With transition-state theory on rev-vdW-DF2//r2SCAN+rVV10 (no better than guessing on published processes), we obtain for the initial uptake of tetrakis(dimethylamido)molybdenum after the inhibitor (dimethylamino)trimethylsilane (100 Pa; a layer with a one-molecule gap in each cell wherever it stays) on clean Mo(110) vs. a-Si$_3$N$_4$ bearing 4.3 NH$_2$/nm² and 4.3 NH/nm² (P$_{prec}$ = 10 Pa) (remark: this method missed its lab check on sticking probabilities; first steps on ideal surfaces, not a film's selectivity; one patch of a glass that a learned potential made; the reference surface relaxed to a lower form; the slab has a lower form; this approach missed its lab check on selectivity; uptake on Mo(110) may be too high) a log10 of the uptake rate on Mo(110) over that on Si3N4 (150 °C) of 7.3, a log10 of the uptake rate on Mo(110) over that on Si3N4 (250 °C) of 7.2 and a log10 of the uptake rate on Mo(110) over that on Si3N4 (350 °C) of 7.1.